Computed values

## CuSr2F6 in Cmce
r2SCAN+U results
heat of formation: -3.47 eV atom⁻¹